Simulation summary

| formula | case | functional | remark | segregation energy from a substitutional site in bulk CuAl2 (negative if bound) [eV] |
|---|---|---|---|---|
| Cu substituting for Al at the (211) twin boundary in θ-CuAl2 | substituting for Al 1.3 Å from the boundary plane, one antisite atom per 0.74 nm² | DFT (r2SCAN) | not checked against measurements | -0.39 |